{"compound": "CrIrS", "space_group": "Cmcm, orthorhombic", "method": "HSE06+D3(BJ)", "ΔEf [eV per atom]": 0.0}
{"compound": "SrSn2Se3", "space_group": "P-3m1", "method": "r2SCAN meta-GGA", "directionally averaged hole effective mass (harmonic mean) [mₑ]": 0.212}
{"compound": "FeIn", "space_group": "P6/mmm, hexagonal", "method": "SCAN+rVV10", "near-Fermi-level density of states (DOS, window half-width ≈ 0.2 eV) [states/eV per atom]": 0.551, "spin polarization P close to the Fermi level [%]": -31.56, "maximum local spin moment [μB]": 2.535}
{"compound": "RbMgTlF4", "space_group": "I4mm", "method": "optB88-vdW", "calculated minimum vertical band gap [eV]": 4.295}
{"compound": "MnPtNi2N", "space_group": "P4/mmm, tetragonal", "method": "DFT (PBEsol)", "Debye temperature from elastic wave velocities [K]": 414.2}
{"compound": "CdHg3S3Te", "space_group": "Pmn21", "method": "r2SCAN meta-GGA", "largest normal-mode wavenumber at the simulation cell's Brillouin-zone center [cm-1]": 272.1, "ΔE_mix vs. Pmn21 Hg4S3Te and Pmn21 Cd4S3Te [meV per atom]": 2.938}
{"compound": "TiPtGa", "space_group": "P63/mmc, hexagonal", "method": "DFT (PBEsol)", "calculated band-gap energy [eV]": 0.0}
{"compound": "cubic Laves phase NbCo2", "system": "uniaxial strain ε = +3% along [111]", "method": "HSE06 hybrid DFT", "calculated band-gap energy [eV]": 0.0, "expt.": "unstrained NbCo2 (MgCu2 type, Fd-3m): band gap = 0 eV (a metal, no gap)"}
{"compound": "ordered Cd0.75Hg0.25Te", "space_group": "R3m, rhombohedral", "system": "at 2 GPa", "method": "HSE06 hybrid DFT", "calculated band-gap energy [eV]": 1.0, "expt.": "Cd0.75Hg0.25Te (alloy, F-43m): optical gap = 1.15 eV (film, electrodeposited as x = 0.72, annealed at 300 C with Hg loss, optical absorption)"}
{"compound": "ZrHf2SSe5", "space_group": "P3m1, trigonal", "method": "rVV10", "ΔEf [eV per atom]": -1.4}
{"compound": "Au2In2SnSb", "space_group": "P-4m2, tetragonal", "method": "r2SCAN meta-GGA", "ρλ figure of merit for c-axis transport [10⁻¹⁶ Ω m²]": 13.34}
{"compound": "CsBr2", "space_group": "C2/m, monoclinic", "method": "DFT (PBEsol)", "ΔEf [eV per atom]": -1.4}
{"compound": "Cs2Cd2SSe2", "space_group": "C2/m, monoclinic", "system": "+2% biaxial (100) strain at constant perpendicular cell length", "method": "GW (G0W0@r²SCAN)", "calculated minimum vertical band gap [eV]": 2.637}
{"compound": "TaWS3Se", "space_group": "P3m1, trigonal", "method": "rVV10", "remark": "without LO-TO splitting", "highest Γ-point phonon frequency [cm-1]": 395}
{"compound": "InAl4P2Sb3", "space_group": "R3m", "system": "at 4 GPa", "method": "PET-OMat-S (machine-learned potential)", "lowest zone-centre optic mode frequency (negative when imaginary) [cm-1]": 32.53}
{"compound": "Cr3Fe3Ir2N2", "space_group": "Fmmm, orthorhombic", "method": "DFT (PBEsol)", "remark": "doubtful", "average volume per atom [Å^3/atom]": 11}
{"compound": "YScAl2N4", "space_group": "C2/m, monoclinic", "method": "DFT (PBEsol)", "remark": "doubtful", "conduction-band effective mass [mₑ]": 0.33}
{"compound": "SrRhGa", "space_group": "P4/nmm", "system": "+0.75% biaxial strain in the (001) plane", "method": "HISS", "remark": "without LO-TO splitting", "highest Γ-point phonon frequency [cm-1]": 234}
{"compound": "Mg3PI3", "space_group": "Pm, monoclinic", "method": "r2SCAN meta-GGA", "lowest zone-centre optic mode frequency (negative when imaginary) [cm-1]": 31.80, "orientationally averaged electronic relative permittivity εr,∞": 3.995, "long-wavelength index of refraction (isotropic average)": 1.999}
{"compound": "KLa2NbO6", "space_group": "C2/m, monoclinic", "system": "biaxial ε∥ = -1%, (001) plane", "method": "DFT (PBEsol)", "lowest zone-centre optic mode frequency (negative when imaginary) [cm-1]": 96.97}
{"compound": "Ga2TeS4", "space_group": "C2/m, monoclinic", "method": "r²SCAN+D3(BJ)-ATM+SOC", "average volume per atom [Å^3/atom]": 24}
{"compound": "MoPd2Au2", "space_group": "P-3m1, trigonal", "method": "DFT (PBEsol)", "near-Fermi-level density of states (DOS, window half-width ≈ 0.2 eV) [states/eV per atom]": 0.801, "G_VRH [GPa]": 38.84, "VRH-averaged elastic modulus E [GPa]": 109.3, "elastic stiffness constant C11 [GPa]": 277.8, "elastic stiffness constant C12 [GPa]": 219.6, "elastic stiffness constant C13 [GPa]": 127.0}
{"compound": "MgLaPtAu", "space_group": "R3m, rhombohedral", "method": "N12", "near-Fermi-level density of states (DOS, window half-width ≈ 0.2 eV) [states/eV per atom]": 0.497, "average band velocity magnitude at EF [10⁵ m/s]": 5.621}
{"compound": "NiAuTe", "space_group": "P4/nmm", "method": "HISS", "calculated band-gap energy [eV]": 0.0}